DFT results

Q: What does GGA-PBEsol give for a (210)-oriented VMo surface in No. 221?
A: The work function is 4.20 eV.